Computed values

- thermal ALD of Mo on Mo(321) using CpMo(CO)2(η3-C3H5) followed by O2, doses: 10 Pa for 2 s then 100 Pa for 10 s, with 5 s purges: a mean-field microkinetic model on rev-vdW-DF2 (worse than guessing on published processes) (remark: this model missed its lab check; every site acts as a step edge in the model; the precursor already loosens a ligand as it lands; the model has no sink for the precursor's carbon, so any that stays limits growth; saturation is unsure, as dense layers rebuild the surface; no growth of Mo, with solid MoO2 favoured; that may be false, as this functional puts deposition too far uphill) net Mo atom uptake per ALD cycle at 100 °C 0.00 atoms/nm²